Calculated properties

formula & case & functional & remark & ¹⁷O quadrupolar coupling constant C_Q [MHz] & η (EFG) \\
\hline
amorphous InGaO_x (In/Ga = 1/5) & O atom (bonded to 3 Ga; 3.09 Å from the defect) at an O vacancy (charge +2; the missing O was bonded to 3 Ga; nearest metals Ga at 2.1 Å, Ga at 2.5 Å, Ga at 2.8 Å, Ga at 3.1 Å and Ga at 3.2 Å) & DFT (r2SCAN) & such values missed their lab check; a learned potential made the glass & 4.09 & 0.47 \\